Simulation summary

compound  space group  system  method  specific surface energy [J m-2]
Pt2CuGa  I4/mmm, no. 139  (1 0 0) slab, 4.0 Å slab  r2SCAN+SOC  1.82